Computed values

r2SCAN meta-GGA predicts that Hf4Sn2SiGeO16 (P-4m2) (uniaxial strain ε = -0.8% along [110]) has a calculated smallest direct gap of 3.975 eV.

DFT-LDA gives half-Heusler LuPtBi a lowest optical phonon at the zone centre (negative if imaginary) of 123.5 cm⁻¹.